Relaxed structures from a DFT study of the reaction Pt(CH3)3(Cp)* → Pt(cyclo[CCHCHCHCH])(CH3)3* + H* on Si-terminated PtSi(011) (axes b < a < c) precovered with 5.7 I per nm²

They can include metastable forms and reference structures, such as a clean host or a free molecule. Learned potentials proposed many of the starting structures, and made any amorphous part.

A slab (I9Pt48Si48), relaxed in rev-vdW-DF2 with the first 48 atoms held:
105
Lattice="13.2958 0 0 -5.9615 11.8844 0 0 0 27.5" pbc="T T F"
Si 6.135 1.099 6
Si 12.101 1.52 6
Si 1.321 4.07 6
Si 7.286 4.491 6
Si -3.494 7.041 6
Si 2.472 7.462 6
Si 4.988 10.012 6
Si -2.342 10.433 6
Pt 3.877 0.831 6.859
Pt 8.06 2.352 6.859
Pt -0.938 3.802 6.859
Pt 3.245 5.323 6.859
Pt 7.544 6.773 6.859
Pt -1.569 8.294 6.859
Pt 2.729 9.744 6.859
Pt 6.912 11.265 6.859
Pt 10.164 0.376 7.21
Pt 1.167 1.826 7.21
Pt 5.35 3.347 7.21
Pt 9.648 4.797 7.21
Pt 0.535 6.318 7.21
Pt 4.834 7.768 7.21
Pt -4.279 9.289 7.21
Pt 0.019 10.739 7.21
Si 7.906 0.108 8.069
Si 10.422 2.658 8.069
Si 3.091 3.079 8.069
Si 5.607 5.629 8.069
Si -1.723 6.051 8.069
Si 0.793 8.601 8.069
Si 6.758 9.022 8.069
Si -4.021 11.572 8.069
Si 4.608 0.151 9.099
Si 7.124 2.701 9.099
Si -0.206 3.122 9.099
Si 2.31 5.672 9.099
Si 8.275 6.093 9.099
Si -2.505 8.643 9.099
Si 3.461 9.065 9.099
Si 5.977 11.615 9.099
Pt 0.567 0.984 9.958
Pt 4.866 2.433 9.958
Pt 9.049 3.955 9.958
Pt 0.051 5.405 9.958
Pt 4.234 6.926 9.958
Pt 8.533 8.376 9.958
Pt -0.58 9.897 9.958
Pt 3.719 11.347 9.958
Pt 6.366 4.927 10.249
Pt 6.945 0.46 10.28
Pt 11.157 1.963 10.294
Pt 2.135 3.432 10.299
Pt -2.686 6.418 10.267
Pt 1.552 7.903 10.253
Pt 5.822 9.396 10.282
Pt -3.275 10.881 10.284
Si 2.851 1.287 11.133
Si 8.918 1.651 11.122
Si -1.965 4.276 11.085
Si 4.13 4.621 11.112
Si 6.515 7.233 11.092
Si -0.691 7.594 11.075
Si 1.72 10.201 11.106
Si 7.801 10.571 11.156
Si -0.468 1.228 12.217
Si 5.548 1.629 12.249
Si 4.436 10.556 12.239
Si 8.057 4.204 12.3
Si 0.726 4.602 12.264
Si 3.258 7.174 12.266
Si 9.214 7.561 12.281
Si -1.593 10.123 12.251
Pt 5.703 3.945 13
Pt 0.918 6.919 13.012
Pt -3.939 9.827 13.011
Pt 0.413 11.263 13.024
Pt 10.511 0.954 13.125
Pt 1.498 2.402 13.117
Pt 10.051 5.386 13.063
Pt 5.23 8.371 13.066
Pt 3.64 0.487 13.21
Pt 7.857 1.926 13.233
Pt -1.233 3.411 13.17
Pt 3.003 4.91 13.186
Pt 7.239 6.372 13.173
Pt -1.762 7.832 13.179
Pt 2.479 9.354 13.198
Pt 6.716 10.89 13.279
Si 3.765 2.792 14.119
Si -0.954 5.696 14.106
Si 7.456 8.7 14.114
Si 0.195 9.043 14.095
Si 9.809 3.172 14.151
Si 4.947 6.124 14.155
Si 2.895 11.507 14.296
Si 0.807 0.552 14.513
I -3.113 11.228 15.674
I 6.999 0.908 15.753
I 3.932 10.326 16.297
I -0.118 5.234 16.386
I 9.414 3.765 16.529
I 7.838 8.066 16.485
I -0.387 1.229 16.598
I 3.973 3.038 16.6
I -0.207 9.162 16.552
